First-principles data

Crystal & Space group & Case & Functional & Result & measured \\
\hline
RuCrBa$_2$O$_6$ & R$\bar{3}$m & - & r2SCAN meta-GGA & volume 13 Å³/atom & - \\
Ca$_2$MgO$_3$ & P$\bar{3}$m1 & - & r2SCAN meta-GGA & net moment 0.0 μB/atom & - \\
ZnMn$_2$SiS$_5$ & Cmm2 & - & r2SCAN meta-GGA & energy of formation -1.0 eV/atom & - \\
Al$_5$GeV$_3$SiO$_{16}$ & P1 & - & HSE06 hybrid DFT & computed band gap 3.0 eV & - \\
Fe3GaAl2 & Pmmm & - & r2SCAN meta-GGA & bulk modulus 137 GPa & - \\
Al$_2$TiS$_4$ & P$\bar{4}$m2 & - & r2SCAN+rVV10 & largest atomic moment 0.67 μB; magnetisation 0.00 T; size of the spin polarisation at Fermi level 0.00 %; lead of parallel spins over the best other order -11 meV per magnetic atom & - \\
BeB$_2$C$_2$ & Pmc2$_1$ & - & r2SCAN meta-GGA & bulk modulus 185 GPa & - \\
A-site-ordered perovskite BaLaCo$_2$O$_6$ & - & double counting: following, bands: pbesol, kelvin: 600 & PBEsol+DMFT at 600 K, paramagnetic & paramagnet's gap by DMFT 0.0 eV; paramagnet's largest lasting local moment along one axis by DMFT 2.75 μB; largest instantaneous local moment along one axis by DMFT 2.95 μB & - \\
Ga$_2$B$_3$ & P$\bar{3}$m1 & - & r2SCAN meta-GGA & density 4.66 g/cm³; energy above competing phases 332 meV/atom; cohesive energy 4.52 eV/atom; states at Fermi level 0.16 per eV per atom & - \\
Ni2InAlO5 & C2 & - & r2SCAN+U & density 5.99 g/cm³; energy above competing phases 45 meV/atom & - \\
RuInAs2 & P4/mbm & - & r2SCAN+rVV10 & density 8.36 g/cm³; energy above competing phases 231 meV/atom; cohesive energy 4.03 eV/atom; states at Fermi level 0.37 per eV per atom & - \\
BaCu2S2 & I41/amd & - & r2SCANh & net moment 0.0 μB/atom & - \\
PbZn$_2$O$_4$ & Imma & - & r2SCAN meta-GGA & bulk modulus 146 GPa & - \\
Cu$_2$SnO$_5$ & P1 & - & r2SCAN+rVV10 & largest atomic moment 0.58 μB; magnetisation 0.00 T; size of the spin polarisation at Fermi level 66 % & - \\
NiSi & C2/m & - & r2SCAN meta-GGA & energy of formation -0.4 eV/atom & NiSi (Pnma): formation enthalpy = -20.6 kcal/mol (298 K) \\
In$_3$SbS$_4$ & Pnma & - & r2SCAN+rVV10 & volume 26 Å³/atom & - \\